Simulation summary

Q: What does rev-vdW-DF2 give for the H-transfer step from adsorbed CHCHCCH to the Ru(10-15) surface, CHCHCCH* → CHCHCC* + H*?
A: The transition-state C–H bond length for the bond being broken is 1.54 Å, the TS imaginary mode frequency with a frozen slab (absolute value) is 827 cm^-1, the net Bader charge of the adsorbate at the transition state is -1.00 e and the ΔE_ZPE‡ for the forward reaction is -0.10 eV.

Q: What does rev-vdW-DF2 give for CH3CHNCH3* → CH3CNCH3* + H* on Ru/Si-terminated RuSi(110) with the CsCl structure?
A: The transition-state C–H bond length for the bond being broken is 1.53 Å, the TS imaginary mode frequency with a frozen slab (absolute value) is 622 cm^-1, the net Bader charge of the adsorbate at the transition state is -0.23 e and the ΔE_ZPE‡ for the forward reaction is -0.15 eV.

Q: What does rev-vdW-DF2 give for CH2NH(ads) → CHNH(ads) + H(ads) on hexagonal MoSi2(10-11) (Si termination)?
A: The transition-state C–H bond length for the bond being broken is 1.44 Å, the TS imaginary mode frequency with a frozen slab (absolute value) is 691 cm^-1, the net Bader charge of the adsorbate at the transition state is -1.39 e and the ΔE_ZPE‡ for the forward reaction is -0.15 eV.

Q: What does rev-vdW-DF2 give for the H-transfer step from adsorbed CH3CN to the Mo(110) surface, CH3CN* → CH2CN* + H*?
A: The transition-state C–H bond length for the bond being broken is 1.61 Å, the TS imaginary mode frequency with a frozen slab (absolute value) is 1029 cm^-1, the net Bader charge of the adsorbate at the transition state is -1.42 e and the ΔE_ZPE‡ for the forward reaction is -0.17 eV.

Task: estimate the rev-vdW-DF2 result for *CCCHO + *O → *CCCO + *OH on Rh(211).
Answer: transition-state C–H bond length for the bond being broken 1.50 Å, H-O separation at the saddle point for the nascent bond 1.13 Å, TS imaginary mode frequency with a frozen slab (absolute value) 829 cm^-1, net Bader charge of the adsorbate at the transition state -1.28 e and ΔE_ZPE‡ for the forward reaction -0.16 eV

Task: estimate the rev-vdW-DF2 result for the reaction Ir(CH2CHCH2)* → Ir(CH2CCH2)* + H* on Ir(111).
Answer: transition-state C–H bond length for the bond being broken 1.49 Å, TS imaginary mode frequency with a frozen slab (absolute value) 627 cm^-1, net Bader charge of the adsorbate at the transition state -0.05 e and ΔE_ZPE‡ for the forward reaction -0.16 eV

Q: What does rev-vdW-DF2 give for the decomposition C2H6* → C2H5* + H* over Ni-terminated δ-Ni2Si(100), indexed with b < a < c?
A: The transition-state C–H bond length for the bond being broken is 1.70 Å, the TS imaginary mode frequency with a frozen slab (absolute value) is 791 cm^-1, the net Bader charge of the adsorbate at the transition state is -0.14 e and the ΔE_ZPE‡ for the forward reaction is -0.15 eV.

Task: estimate the rev-vdW-DF2 result for the dissociation of adsorbed C2H4 into adsorbed CH2CH and H on the Al/Rh-terminated RhAl(110) surface.
Answer: transition-state C–H bond length for the bond being broken 1.71 Å, TS imaginary mode frequency with a frozen slab (absolute value) 713 cm^-1, net Bader charge of the adsorbate at the transition state -0.45 e and ΔE_ZPE‡ for the forward reaction -0.17 eV